Calculated properties

tetragonal GaNbZn<sub>2</sub> in P4/mmm, neutral gallium on the niobium site (Ga<sub>Nb</sub>), 32-atom cell / LDA (VWN) / near-Fermi-level density of states (DOS, window half-width ≈ 0.4 eV) 0.246 states/eV per atom